Simulation summary

a (001)-oriented CaLa$_2$Ni$_4$Ga$_2$ surface [C2/m] (d$_{slab}$ = 8.0 Å) was studied in PBEsol, where its γ$_{surf}$ equals 1.15 J/m^2.
A neutral cadmium vacancy (V$_{Cd}$) (site 3 of 4) in Cd$_4$Zn$_2$S$_3$Te$_3$ [P1] (supercell size: 24 atoms) was studied in HSE06 (remark: doubtful: the run may have ended in a false, metastable or unconverged electronic or spin state), where its calculated largest eigenvalue gap in the neighborhood of the Fermi level equals 1.408 eV and its calculated electronic gap between occupied and empty levels equals 0.000 eV.
Within r²SCAN, Eu$_2$Co$_3$RuSi$_4$ [C222] is found to have a magnetic moment of 1.37 μB per atom.
Within r²SCAN, a (110)-oriented ordered LaAs$_{0.5}$Sb$_{0.5}$ surface [P4/mmm] (d$_{slab}$ = 18.9 Å) is found to have a γ$_{surf}$ of 0.54 J/m^2.
Within LDA, a neutral Au vacancy (next to 3 Au, 4 Rh and 7 Zn) in Rh2Au3Zn4 [P-3m1] (36-atom cell) is found to have a density of states within about 0.4 eV of the Fermi energy of 0.280 states/eV per atom.
Within HSE06, AlGaTe$_5$ [I-4] is found to have a calculated density of 5.349 g/cm^3, an average nearest-neighbour interatomic distance of 2.697 angstrom, a lattice parameter a of 8.126 angstrom, a lattice parameter c of 6.907 angstrom, an average bond length from Ga to its 4 closest atoms of 2.647 angstrom and an average bond length from Al to its 4 closest atoms of 2.644 angstrom.
Within PBEsol, a (001)-oriented CrNi$_4$ surface [I4/m] (d$_{slab}$ = 3.4 Å) is found to have a magnetic moment of 0.47 μB per atom.
Neutral antisite silicon on the sulfur sublattice (Si$_{S}$) in AuCu$_2$SiS$_4$ [I-42m] (32-atom host supercell, chemical potentials taken from the elemental phases) was studied in r²SCAN, where its E$_{form}$ equals 1.83 eV.
A neutral copper interstitial (Cu$_{i}$) in In$_2$Al$_5$Sb$_7$ [I-4m2] (supercell size: 28 atoms) was studied in r²SCAN, where its calculated electronic gap between occupied and empty levels equals 0.000 eV.
a (010)-oriented LaPdCuSn$_2$ surface [P2$_1$/m] (d$_{slab}$ = 8.9 Å) was studied in r2SCAN+SOC, where its density of states within about 0.2 eV of the Fermi energy equals 0.596 states/eV per atom.
Within r²SCAN, a (010)-oriented ZnWO$_4$ surface [P2$_1$/c] (d$_{slab}$ = 9.3 Å) (remark: doubtful: the cells may differ in a second way, such as a distortion that only some of them made, so their differences needn't come from the stated change) is found to have a calculated E$_g$ of 3.31 eV.
A neutral As vacancy (site 1 of 5) in Ga6Al2P3As5 [Pm] (32-atom cell) was studied in r²SCAN (remark: doubtful), where its net μ$_{spin}$ per cell equals 0.333 μB and its highest spin magnetic moment among all atomic sites equals 0.043 μB.